Crystal; Symmetry; Case; Method; Remark; Result
Rh3Zn2Sb; P-3m1; +1% uniaxial strain along [11-20]; PBEsol+DMFT; -; "largest lasting magnetic moment of any d shell in the paramagnetic regime 0.070 μB; maximum instantaneous local moment of a d shell 1.093 μB; effective mass enhancement 1.105"
La3LuS6; P3m1; -; r²SCAN; -; formation energy from the elements -2.39 eV/atom
WNi3Cu2; P4/mmm; on the lattice of WNi3Zn2; r²SCAN; -; "phonon contribution to the basal-plane electrical resistivity at 300 K 15.22 micro-ohm cm; c-axis electron-phonon resistivity at 300 K 15.56 micro-ohm cm; EPC constant λ 0.309; electronic MFP λe (T = 300 K) 7.217 nm"
Hf2PtS4Se2; P3m1; -; r2SCAN+D3(BJ); -; calculated electronic band gap 0.75 eV
Ta2AlGaB2; Pm; -; HSE06; -; cell volume per atom 12.5 Å³/atom
HfZr2GeO8; C2/m; -; r²SCAN; -; cell volume per atom 11.9 Å³/atom
CsRbLi2Hg2Se4; Cmm2; -; AM05; -; calculated electronic band gap 1.90 eV
Li2TiN2; P-3m1; uniaxial strain ∥ [1-100]: -1.2%; PBEsol; -; cell volume per atom 8.6 Å³/atom
Ba4AsP; P4/mmm; -; HSE06; -; bulk elastic modulus 29 GPa
Ga5P4Sb; I-4; -; PET-OMat-S (machine-learned potential); -; "elastic tensor component C44 56.38 GPa; Poisson's ratio (Hill) 0.226; empirically estimated Vickers hardness 6.697 GPa; longitudinal acoustic velocity (polycrystalline average) 5.334 km/s; transverse acoustic velocity vT in polycrystalline form 3.174 km/s; Debye temperature ΘD from the average sound velocity 371.0 K"
Ta3NbCo2; Fmm2; -; MS0; -; near-Fermi-level density of states (DOS, window half-width ≈ 0.2 eV) 0.835 states/eV per atom
SrMnF6; R-3m; -; r²SCAN; -; "directionally averaged hole effective mass (harmonic mean) 4.260 mₑ; largest atomic spin magnetic moment 2.565 μB"
Sr2PtGe; Amm2; -; OFR2; -; "near-Fermi-level density of states (DOS, window half-width ≈ 0.2 eV) 0.581 states/eV per atom; average Fermi velocity 3.587 10⁵ m/s"
SnSi3; P3m1; uniaxial strain ∥ [0001]: -3%; r²SCAN; -; average transverse strain 0.481 %
MgCdSi2P4; I-4; (001) biaxial strain, ε = -1.2%; PET-MAD-S 1.6 (machine-learned potential); -; "E_strained − E_unstrained 1.781 meV per atom; average in-plane stress (tensile positive) -1.164 GPa"
CoNi3Cu2Sn2; Fmmm; -; rVV10; doubtful: it includes the strain energy of another functional's geometry; formation energy from the elements 0.00 eV/atom
SnGeSeTe; R3m; (0001) biaxial strain, ε = +3%; HISS; -; calculated direct gap Eg,dir 0.818 eV
Zr2Nb2VN5; P3m1; -; PBEsol+DMFT; -; "largest lasting magnetic moment of any d shell in the paramagnetic regime 0.113 μB; maximum instantaneous local moment of a d shell 1.694 μB; effective mass enhancement 1.065"
MgNbNi2; P4/mmm; -; HSE06; -; lowest optical-branch frequency at the BZ center (negative for an imaginary mode) 146.9 cm⁻¹
Be2SnPbPAs3; P1; -; N12; -; "near-Fermi-level density of states (DOS, window half-width ≈ 0.4 eV) 0.054 states/eV per atom; alloy formation enthalpy from the C2 parent compounds Be2Sn2PAs3 and Be2Pb2PAs3 1.718 meV per atom"
HfNi5; Cmmm; -; SevenNet-0 (machine-learned potential); -; formation energy from the elements -0.33 eV/atom
CsNa2SbSeS3; Cm; -; PBEsol; -; total (electronic + ionic) dielectric constant 7.9
KTaO3; Pm-3m; +2% uniaxial strain along [111], other dimensions held; PBEsol; -; "E_strained − E_unstrained 5.162 meV per atom; σ (uniaxial, tension positive) 6.445 GPa"
TaCu2; Fmmm; -; r²SCAN; -; "near-Fermi-level density of states (DOS, window half-width ≈ 0.4 eV) 0.715 states/eV per atom; maximum zone-centre phonon frequency ω_max of the modelled cell 226.3 cm⁻¹"